- RuCl2(CO)3* → RuCl2(CO)2* + CO* on Ru(0001) precovered with 15.7 Zn atoms/nm², 1.02 nm² of surface per periodic cell: optB88-vdW//rev-vdW-DF2 (remark: the same calculation in rev-vdW-DF2 missed its lab check on clean surfaces' barriers) energy of the activated complex relative to the reactant in the gas phase -1.16 eV, transition-state destabilisation relative to the clean surface, both energies referenced to the gas (positive = less stable) 3.39 eV
- hydrogen-doped cubic SrTiO3 (space group Pm-3m), 4.17% O-site substitution, 2.1×10²¹ cm⁻³, without spin-orbit coupling, periodic arrangement of neutral dopant atoms, undoped bulk r2SCAN cell dimensions: TASK on r2SCAN geometries (remark: not checked against measurements) EF − E_CBM 0.189 eV
- monoclinic HfO2 [P21/c], Os on Hf's site, charge 0, spin 1, about C1 symmetry, nucleus: O with 1 Os at 1.94 Å and 2 Hf at 2.06 to 2.17 Å, 1.94 Å from the atom with the most spin: r2SCAN on HSE06 geometries (remark: in a test radical the isotropic part was over 25% off the all-electron value) isotropic hyperfine interaction with the oxygen-17 nucleus -8.69 MHz, ¹⁷O anisotropic HFCC A_aniso (A∥ = A_iso + 2A_aniso) -5.09 MHz
- boron nitride [No. 216], point defect Cr_i, most stable configuration on the diffusion path: hybrid DFT (HSE06) (remark: not checked against measurements) lowest of the three principal elastic dipole components, charge +2, Fermi level pinned to the VBM (positive = lattice dilation) 23.3 eV, intermediate principal value of the elastic dipole tensor (positive = expansive) for charge state +2, Fermi level at the VBM 36.8 eV, highest principal component of the elastic dipole tensor, P_max (charge state +2, Fermi level at the valence band maximum, positive for expansion of the host) 66.3 eV
- gallium zinc oxide (amorphous, 5 Ga per 1 Zn), Zn atom (neighbours O at 1.95, 1.96 and 1.97 Å; H at 1.70 Å; nearest metal Ga at 2.96 Å; 1.7 Å from the defect) at interstitial H (charge -1; as H on metal; nearest metals Zn at 1.7 Å, Ga at 1.7 Å, Ga at 2.6 Å, Ga at 2.6 Å and Ga at 3.3 Å): DFT (r2SCAN) (remark: such values missed their lab check; a learned potential made the glass; usually not the lowest form at this charge) ⁶⁷Zn quadrupolar coupling constant C_Q 25.7 MHz, electric field gradient asymmetry parameter 0.38
- amorphous 10:1:1 indium-gallium-zinc oxide, Zn atom (bonded to 5 O; to 4 O without the defect; 2.48 Å from the defect) at interstitial H (charge +1; as a hydroxyl; nearest metals Zn at 2.5 Å, In at 2.8 Å, In at 2.9 Å, In at 2.9 Å and In at 3.0 Å): DFT (r2SCAN) (remark: such values missed their lab check; a learned potential made the glass) ⁶⁷Zn quadrupolar coupling constant C_Q 16.0 MHz, electric field gradient asymmetry parameter 0.08
- clean (2 × 1) Si(001) surface, band of the symmetric N-H stretch of NH2 bonded to Ge (one mode per cell) at the reacting site after the step NH3(g) → NH2* + H* (at neighbouring atoms of two dimers in one row (bare Ge and bare Ge)), cell covering 2.4 square nanometres: DFT-PBEsol (remark: the product may have lower forms) harmonic frequency 3375 cm⁻¹
- zinc-blende Si0.5Ge0.5, O_i–F_i pair, an ordered alloy, charge 0, spin 1/2, about Cs symmetry, nucleus: Si with 4 Ge at 2.38 to 2.40 Å, 2.38 Å from the atom with the most spin: hybrid DFT (HSE06) (remark: this charge is never the stable one; sensitive to the k-mesh) spin density integrated over the atom's Voronoi cell 0.056 electrons, net s-electron spin within the atom's projector augmented-wave sphere 0.003 electrons, net p-electron spin within the atom's projector augmented-wave sphere 0.014 electrons, integrated d spin density inside the atomic PAW sphere 0.004 electrons
- ZrO2(-111) (monoclinic, hydroxylated, bridging OH at 4.5 nm⁻²), surface O atom (bonded to 3 Zr, and to Ga of the adsorbate; 1.0 Å below the adsorbate-free surface's top heavy atom) beside the adsorbed product of the step O-H* + GaMe3 → O-GaMe2* + CH4, surface coverage 0.75 nm⁻²: r2SCAN+rVV10 (remark: the product may have lower forms) d_min(O–Zr) 2.17 Å, maximum O–Zr bond length 2.39 Å, O–Ga bond length to the adsorbate 2.00 Å
- amorphous 2:3:1 indium-gallium-zinc oxide, Zn atom (neighbours O at 2.02, 2.06, 2.08 and 2.18 Å; H at 1.69 Å; nearest metal In at 3.21 Å; 1.69 Å from the defect) at an O vacancy holding one H (charge -1; as H on metal; the missing O was bonded to 1 In, 1 Ga and 1 Zn; nearest metals In at 1.8 Å, Zn at 2.1 Å, Ga at 2.3 Å, In at 3.2 Å and In at 3.3 Å): r2SCAN ΔSCF (remark: not checked against measurements; a learned potential made the glass; it may ionize in a larger cell; metals trap two of the electrons, and in HSE06 such forms are almost never as stable as charge +1; includes a lasting rearrangement of the glass; without the cell's charged background, about 0.2 eV higher per unit of positive charge) Zn 2p binding energy relative to the average for zinc in the defect-free film -0.47 eV
- O vacancy with added 2 H near the interface of SiO2 on the polar faces of 4H-SiC, 0.7 Å inside the amorphous SiO2 layer from interface 2, which it forms with the C face ((000-1)) of 4H-SiC: hybrid DFT (HSE06) (remark: one site in one model; a metastable level; the passivant doesn't stay bonded at the defect; its depth differs with its charge; this method missed its lab check) +2/+1 CTL referenced to the 4H-SiC VBM 1.67 eV
- surface reaction cyclo[CCCH2CH2CCHCH2CH2](ads) → cyclo[CCCH2CH2CCCH2CH2](ads) + H(ads) on Ir(100): optB88-vdW//rev-vdW-DF2 (remark: the same calculation in rev-vdW-DF2 missed its lab check) barrier height from the adsorbed reactant to the transition state 0.18 eV